Computed values

Task: estimate the r2SCAN result for fcc Ir(110) with one adsorbed N atom per cell (125 Å² surface cell) (remark: not checked against measurements).
Answer: k∥-conserving fraction of electron reflection 0.76 and probability of electron reflection into another band 0.31

Q: What does PBEsol give for the band of the bend of SiH bonded to C and two Si (the 3rd highest in wavenumber of 3 such; one mode per cell) at the reacting site after the step Si2H6(g) → Si2H5* + H* (at the two atoms of one dimer (bare Si and bare C)) on bare Si(001)-2×1 (computational cell 2.4 nm² in area) (remark: not checked against measurements; the product may have lower forms; rough, from few k-points)?
A: The absolute IR intensity A per cell (E ∥ surface, both directions summed) is 210 km/mol.

Q: What does PBEsol on r2SCAN+rVV10 geometries give for Ruddlesden-Popper Sr₃Ti₂O₇ with 2 La and 2 Na substituting for Sr per 2 formula units (lowest arrangement found, stress-free, space group Cc, the ideal Ruddlesden-Popper cell's axes a ≤ b) (remark: not checked against measurements)?
A: The average strontium Born charge along a is 2.37 e, the ⟨Z*_bb⟩ of Sr is 2.37 e, the site-averaged BEC of Sr along c is 3.22 e, the average titanium Born charge along a is 6.35 e, the ⟨Z*_bb⟩ of Ti is 6.35 e and the site-averaged BEC of Ti along c is 4.80 e.

Q: What does HSE06 give for a Si vacancy with added 4 H near the interface of nitrided SiO2 on 4H-SiC(11-20) (2.2 Å into the 4H-SiC from interface 1) (remark: one site in one model; a nearby site is lower; a lower state of another sort isn't counted; not checked against measurements)?
A: The binding energy (positive if bound) relative to 4 free H atoms (Fermi level at the CBM of 4H-SiC) is 14.06 eV.